Calculated properties

Crystal	Case	Method	Remark	Breaking F-Si bond distance at the TS [Å]	Absolute value of the transition-state imaginary frequency, frozen slab [cm^-1]	net atomic Bader charges summed over the adsorbate in the transition state [e]	ZPE correction to E$_a$,fwd [eV]
SiClF(a) → SiCl(a) + F(a) on Si-terminated C54-TiSi$_2$(111) with 17.6 atoms/nm² of predeposited Si	1.36 nm² cell	rev-vdW-DF2	the layer has a lower arrangement that the search missed; the surface itself rearranges; the layer rearranges into a lower form than its reference; the search may have missed a lower arrangement of the layer	2.21	111	-0.76	-0.04
SiH$_3$F* dissociation to SiH$_3$* and F* on Mo/Si-terminated t-MoSi$_2$(110)	-	rev-vdW-DF2	it probably has a faster way to split	2.29	152	-0.67	0.02
the reaction SiHF* → SiH* + F* on Mo(111)	-	rev-vdW-DF2	-	2.27	165	-0.94	-0.03
F atom transfer from adsorbed SiHF$_2$ to the Si-terminated TaSi$_2$(10-12) surface, leaving SiHF*	-	rev-vdW-DF2	the surface itself rearranges	2.10	132	-1.02	-0.03